{"formula": "C2H3AuClN", "sg": "P21/m", "case": "at 0.5 GPa", "xc": "r²SCAN+D3(BJ)", "remark": "doubtful", "electron effective mass [m0]": 1.05}